DFT results

* Al2SiS [I-42d, No. 122]: HSE06 + SOC intrinsic carrier concentration at 900 K 3.2e+15 per cm³
* lanthanum tritelluride [Cmcm, No. 63]: HSE06 + SOC intrinsic carrier concentration at 300 K 4.2e+21 per cm³, intrinsic carrier concentration at 600 K 4.3e+21 per cm³, intrinsic carrier concentration at 900 K 4.3e+21 per cm³
* B2 rhodium aluminide [Pm-3m, No. 221]: r2SCAN + SOC (remark: The undoped crystal's own electrons and holes change the coefficient by 10 μV/K or more up to 10²¹ per cm³ at 300 K, up to 10²¹ at 600 K and up to 10²¹ at 900 K, and the second set's often at heavier doping and lower temperature too. Those values, of which some even have their sign reversed, hang on the overlap, and on giving electrons and holes the same relaxation time. HSE06 gives these bands no gap) intrinsic carrier concentration at 300 K 4.2e+21 per cm³, intrinsic carrier concentration at 600 K 4.2e+21 per cm³, intrinsic carrier concentration at 900 K 4.3e+21 per cm³
* beta-tellurium(I) iodide: HSE06 + SOC intrinsic carrier concentration at 600 K 3.3e+15 per cm³, intrinsic carrier concentration at 900 K 2.2e+17 per cm³
* high-pressure orthorhombic iron tetraphosphide: r2SCAN + SOC (remark: The undoped crystal's own electrons and holes change the coefficient by 10 μV/K or more up to 10¹⁸ per cm³ at 900 K, and the second set's often at heavier doping and lower temperature too. Those values hang on the gap, and on giving electrons and holes the same relaxation time. r2SCAN usually makes a gap too narrow. HSE06 gives these bands a gap of 1.81 eV) intrinsic carrier concentration at 600 K 4.6e+15 per cm³, intrinsic carrier concentration at 900 K 3.9e+17 per cm³
* BiCuMo2O8 [P1, No. 1]: HSE06 + SOC intrinsic carrier concentration at 900 K 3.5e+16 per cm³
* AgSnSeF [P4/nmm, No. 129]: r2SCAN + SOC (remark: The undoped crystal's own electrons and holes change the coefficient by 10 μV/K or more up to 10¹⁸ per cm³ at 900 K, and the second set's often at heavier doping and lower temperature too. Those values hang on the gap, and on giving electrons and holes the same relaxation time. r2SCAN usually makes a gap too narrow. HSE06 gives these bands a gap of 1.60 eV) intrinsic carrier concentration at 600 K 2.1e+15 per cm³, intrinsic carrier concentration at 900 K 2e+17 per cm³
* Bi2GeSe4 [R3m, No. 160]: r2SCAN + SOC (remark: The undoped crystal's own electrons and holes change the coefficient by 10 μV/K or more up to 10¹⁹ per cm³ at 300 K, up to 10²⁰ at 600 K and up to 10²⁰ at 900 K, and the second set's often at heavier doping and lower temperature too. Those values, of which some even have their sign reversed, hang on the overlap, and on giving electrons and holes the same relaxation time. r2SCAN can close a real gap. HSE06 gives these bands a gap of 0.03 eV) intrinsic carrier concentration at 300 K 1.4e+19 per cm³, intrinsic carrier concentration at 600 K 4.6e+19 per cm³, intrinsic carrier concentration at 900 K 9.1e+19 per cm³